DFT results

According to r²SCAN+rVV10, a neutral Se atom on As's site in clean GaAs(111)B-2×2 (1.66 nm² cell) (remark: this method missed its lab check; includes a rearrangement of the surface; its electronic state is in doubt) has a seg. energy (5th → 3rd atomic plane, negative if the 3rd is preferred) of -0.13 eV.